{"formula": "amorphous GeSe", "case": "reaction Ge-Se + H2O → Ge-OH + H-Se of one molecule with one Ge-Se bond, at one 2.43 Å bond picked for a low transition state, with the attacked Ge bonded to 2 Se and 2 Ge, and the leaving Se to 2 Ge at an angle of 94° to the bond, at the transition state", "xc": "r2SCAN+rVV10", "remark": "a learned potential made the glass; the highest of 2 saddles", "Bader charge of the attacked Ge [e]": 0.78, "Bader charge of the leaving Se [e]": -0.38, "Bader charge of the molecule's O [e]": -1.25, "Bader charge of the transferred H [e]": 0.22}
{"formula": "GeS2 in non-crystalline form", "case": "reaction Ge-S + H2S → Ge-SH + H-S of one molecule with one Ge-S bond, at one 2.42 Å bond picked for a low product, with the attacked Ge bonded to 2 S, and the leaving S to 2 Ge at an angle of 89° to the bond, with the molecule beside it, before it reacts", "xc": "r2SCAN+rVV10", "remark": "a learned potential made the glass", "Bader charge of the attacked Ge [e]": 0.88, "Bader charge of the leaving S [e]": -0.80, "Bader charge of the molecule's S [e]": 0.07, "Bader charge of the transferred H [e]": 0.04}
{"formula": "GeSe2 in non-crystalline form", "case": "reaction Ge-Se + H2O → Ge-OH + H-Se of one molecule with one Ge-Se bond, at one 2.36 Å bond picked as typical, with the attacked Ge bonded to 4 Se, and the leaving Se to 2 Ge at an angle of 95° to the bond, with the molecule beside it, before it reacts", "xc": "r2SCAN+rVV10", "remark": "a learned potential made the glass", "Bader charge of the attacked Ge [e]": 0.97, "Bader charge of the leaving Se [e]": -0.48, "Bader charge of the molecule's O [e]": -1.25, "Bader charge of the transferred H [e]": 0.60}